Computed values

C6Al2Cl10N2S4 (P-1, no. 2) | r2SCAN+D4 (remark: doubtful) | hole mass (harmonic mean over directions): 2.994 m_e
HfSn4S8Se2 (C2/m, no. 12), +1.5% (001) biaxial strain | SevenNet-l3i5+D3(BJ) (machine-learned potential) | volume: 23.3 Å³ per atom